Calculated properties

V4Cr [R-3m], +1.5% shear, axes [11-20] and [0001] | DFT-PBEsol | lowest optical phonon at the zone centre (negative if imaginary): 217.6 cm⁻¹
LaCoAl5 [P4/mmm], at 4.5 GPa | MACE-MPA-0 (machine-learned potential) | lowest optical phonon at the zone centre (negative if imaginary): 127.7 cm⁻¹
RbAlPH [P63mc], +3% isotropic strain within the (0001) plane | B3LYP+SOC | lowest optical phonon at the zone centre (negative if imaginary): 56.88 cm⁻¹
Hf2CrN [R-3m] | PET-OMat-S (machine-learned potential) | lowest optical phonon at the zone centre (negative if imaginary): 94.15 cm⁻¹
LiN3 (lithium azide) [R-3m] | PET-OMat-S (machine-learned potential) | lowest optical phonon at the zone centre (negative if imaginary): 116.6 cm⁻¹
Si7C [Amm2], at the lattice parameters of Ge7C | DFT-HSE06 | lowest optical phonon at the zone centre (negative if imaginary): 129.3 cm⁻¹
In7Sn2 [P-31m] | PET-OMat-S (machine-learned potential) | lowest optical phonon at the zone centre (negative if imaginary): 18.23 cm⁻¹
InB4P3As2 [R3m], at 1.5 GPa | SevenNet-0 (machine-learned potential) | lowest optical phonon at the zone centre (negative if imaginary): -29.70 cm⁻¹
ScRhGaAl4 [P4/mmm] | DFT-HSE06 | lowest optical phonon at the zone centre (negative if imaginary): 132.8 cm⁻¹
Sc3Pd2Ni [P4/mmm] | DFT-HSE06 | lowest optical phonon at the zone centre (negative if imaginary): 75.93 cm⁻¹
Sr3PdAs4 [Immm] | MACE-MPA-0 (machine-learned potential) | lowest optical phonon at the zone centre (negative if imaginary): 56.69 cm⁻¹
Sr2ZnO3 [Pnma] | rigid-ion Morse (force field) | lowest optical phonon at the zone centre (negative if imaginary): 46.69 cm⁻¹